We ran rVV10 on triclinic MnSe8Sn2V (P-1, No. 2) (remark: not the ground state; doubtful: it relaxed to a cell whose proportions differ from the given one's by over 8%) and found that its volume is 24 Å³/atom.